First-principles data

When a free-standing (101) film of 6 cation layers cut from tetragonal (P42/nmc) HfO2 (indexed on a 3.6 × 3.6 × 5.2 Å cell, bare, doped with 2 Gd for Hf and 1 O vacancy per 45 Å² cell, dopants in the second cation layer) is calculated with PBEsol on r²SCAN+rVV10 geometries (remark: not checked against measurements; the doped film is only metastable), the dopant formation energy with bixbyite Gd2O3 as source and monoclinic HfO2 as sink is -0.716 eV per Gd and the change in E_vac(dopant side) − E_vac(far side) due to doping is -1.12 eV.